Computed values

gaseous Ga(O)Me, name: methyloxogallium by ωB97X-D3(BJ) → vibrational zero-point energy 1.059 eV, minimum harmonic frequency ω_min 169 cm⁻¹, largest harmonic wavenumber 3173 cm⁻¹
gaseous Rh(NMe2)2, name: bis(dimethylamido)rhodium by ωB97X-D3(BJ) → vibrational zero-point energy 4.475 eV